First-principles data

We ran DFT (r2SCAN) on Co6NiP4 in #187 and found that its nearest neighbours (Co–P) is 2.13 Å and its nearest neighbours (Ni–P) is 2.57 Å.